At the PBEsol level, GeSSe in P1, no. 1 shows an electron effective mass of 0.73 m_0. According to PBE, α-silver antimony sulfide in C2/c, no. 15 (-1.5% uniaxial strain along [001]) has an electron effective mass of 0.59 m_0. At the mBJ level, Pb2HfTiO6 in P4/mmm (at 3 GPa) shows an electron effective mass of 0.97 m_0. At the GLLB-SC level, tetragonal BTO (-0.5% uniaxial strain along [100]) shows an electron effective mass of 0.82 m_0. In experiments on BaTiO3 (P4mm), the electron mass is 6.5 m_e (n-type). According to LAK, Ag₂Ba₂CTe in P6̄m2, no. 187 (remark: doubtful) has an electron effective mass of 0.07 m_0. At the PBE level, GeO₆Sr₂Zr in Fm3̄m, no. 225 shows an electron effective mass of 0.43 m_0. According to mBJ, CaS₄Zn₃ in Amm2, no. 38 has an electron effective mass of 0.33 m_0. According to PBEsol, cotunnite hafnia has an electron effective mass of 0.87 m_0. According to PBE, AsBi₃Ca₂Mg₄ in Cm, no. 8 (+1.2% uniaxial strain along [001]) has an electron effective mass of 0.05 m_0. At the PBE level, CaCdO₆Zn₄ in Cm, no. 8 shows an electron effective mass of 0.18 m_0. According to mBJ, Li2CdSnS4 in Pmn21 (+3% biaxial strain in the (010) plane) has an electron effective mass of 0.40 m_0. According to PBE, magnesium metagermanate (MgGeO₃) in C2/m, no. 12 (-1.5% biaxial strain in the (001) plane) has an electron effective mass of 0.32 m_0. At the rev-vdW-DF2 level, As₂Pb₄S₅Te₂ in R3̄m, no. 166 (remark: doubtful: the gap is so narrow that the bands may be inverted) shows an electron effective mass of 0.12 m_0. According to PBE+U, TiSn2SiO8 in P3m1 (at 1 GPa) has an electron effective mass of 0.79 m_0. According to rSCAN, Ca₃O₆S in Cmcm, no. 63 (at 2 GPa) has an electron effective mass of 0.61 m_0. According to r2SCAN, NaLuTi2O6 in Amm2 has an electron effective mass of 1.62 m_0.